At the harmonic transition-state theory on RPBE//rev-vdW-DF2 level, breakdown of C<sub>2</sub>H<sub>5</sub> already adsorbed on ruthenium (10-11) into CH<sub>3</sub>* and CH<sub>2</sub>* shows a log10 of the forward rate constant in s⁻¹ at 200 °C of 3.4, a log10 of the forward rate constant in s⁻¹ at 300 °C of 5.1, a log10 of the forward rate constant in s⁻¹ at 400 °C of 6.4 and a 300 °C reverse rate constant per site at unit coverages, log10(k/s⁻¹) of 1.2.